Computed values

| compound | space group | case | method | remark | result |
|---|---|---|---|---|---|
| aluminum nitride | #186 | periodically ordered alloy containing 1 Sb_N per 8 N lattice sites, wurtzite phase, neutral Al$_{8}$N$_{7}$Sb cell with P3m1 symmetry, under uniaxial tensile stress in the [0001] direction | RPBE | - | true axial stress σ$_{t}$ under 9.1% tensile strain 18.4 GPa |
| molybdenum disilicide | #139 | C11b crystal stretched along [001] under a constant background P = −2 GPa, stress and strain given as increments from the hydrostatic state, all other stress increments relaxed to zero | DFT (PBEsol) | past the first instability in r2SCAN | true axial stress σ$_{t}$ under 10% tensile strain 29.2 GPa; true axial stress σ$_{t}$ under 12.5% tensile strain 32.2 GPa; true axial stress σ$_{t}$ under 15% tensile strain 34.0 GPa; true axial stress σ$_{t}$ under 17.5% tensile strain 34.7 GPa; true axial stress σ$_{t}$ under 20% tensile strain 34.4 GPa; true axial stress σ$_{t}$ under 22.5% tensile strain 33.5 GPa |
| ruthenium metal | #225 | under uniaxial tension along [111], all other stress components relaxed | r2SCAN meta-GGA | past the first instability in r2SCAN | true axial stress σ$_{t}$ under 5% tensile strain 26.0 GPa; true axial stress σ$_{t}$ under 7.5% tensile strain 35.6 GPa; true axial stress σ$_{t}$ under 10% tensile strain 42.8 GPa; true axial stress σ$_{t}$ under 12.5% tensile strain 47.7 GPa; true axial stress σ$_{t}$ under 15% tensile strain 50.7 GPa; true axial stress σ$_{t}$ under 17.5% tensile strain 51.9 GPa |
| gallium(III) arsenide | #216 | uniaxial strain ε$_{zz}$, z ⊥ (110), ε$_{xx}$ = ε$_{yy}$ = ε$_{xy}$ = 0 | r2SCAN meta-GGA | - | true axial stress σ$_{t}$ under 1.2% tensile strain 1.66 GPa; true axial stress σ$_{t}$ under 3% tensile strain 3.94 GPa; true axial stress σ$_{t}$ under 6% tensile strain 7.17 GPa; true axial stress σ$_{t}$ under 9% tensile strain 9.71 GPa; true axial stress σ$_{t}$ under 12% tensile strain 11.7 GPa; true axial stress σ$_{t}$ under 15% tensile strain 13.1 GPa |
| silicon dioxide | #152 | α-quartz structure, uniaxial tension along [0001], all other stress components relaxed | DFT (PBEsol) | - | true axial stress σ$_{t}$ under 1% tensile strain 0.90 GPa; true axial stress σ$_{t}$ under 2.5% tensile strain 2.20 GPa; true axial stress σ$_{t}$ under 5% tensile strain 4.26 GPa; true axial stress σ$_{t}$ under 7.5% tensile strain 6.37 GPa; true axial stress σ$_{t}$ under 8.8% tensile strain 7.23 GPa; true axial stress σ$_{t}$ under 10% tensile strain 8.70 GPa |
| silicon | #227 | relaxed [100] tensile loading at a fixed hydrostatic pressure of 4 GPa, with the pressurized crystal as the stress and strain reference | r2SCAN meta-GGA | - | true axial stress σ$_{t}$ under 1% tensile strain 1.41 GPa; true axial stress σ$_{t}$ under 2.5% tensile strain 3.60 GPa; true axial stress σ$_{t}$ under 5% tensile strain 7.38 GPa; true axial stress σ$_{t}$ under 7.5% tensile strain 11.3 GPa; true axial stress σ$_{t}$ under 10% tensile strain 15.3 GPa; true axial stress σ$_{t}$ under 12.5% tensile strain 19.2 GPa |
| gallium(III) nitride | #186 | periodically ordered alloy containing 1 Sc_Ga per 4 Ga lattice sites, wurtzite-type, uncharged Ga$_{3}$ScN$_{4}$ cell in space group P3m1 with full (0001) monolayers of Sc, [0001] tensile loading with all other stresses relaxed to zero | DFT (PBEsol) | - | true axial stress σ$_{t}$ under 15% tensile strain 29.7 GPa; true axial stress σ$_{t}$ under 17.5% tensile strain 28.9 GPa |